Computed values

formula  case  functional  result
Ru(0001) slab with an ordered (2×2) overlayer of O adatoms in threefold hcp positions (¼ monolayer)  surface Ru atom (bonded to H and 9 Ru; 1.2 Å below the adsorbate-free surface's top heavy atom; one of 2 alike) beside intact adsorbed ZrCp(NMe2)3, coverage 0.99 per nm²  r2SCAN+rVV10  bond length Ru-H 1.94 Å; shortest bond length Ru-Ru 2.56 Å; longest bond length Ru-Ru 2.71 Å
bare, unpassivated (110) RuAl  surface Ru atom (bonded to H, 6 Al and 4 Ru, and to C of the adsorbate; 0.1 Å above the adsorbate-free surface's top heavy atom) beside intact adsorbed pyridine, coverage 1.00 per nm²  r2SCAN+rVV10  bond length Ru-H 2.01 Å; shortest bond length Ru-Al 2.58 Å; longest bond length Ru-Al 2.63 Å; shortest bond length Ru-Ru 2.96 Å; longest bond length Ru-Ru 3.03 Å; bond length Ru-C (to the adsorbate) 2.31 Å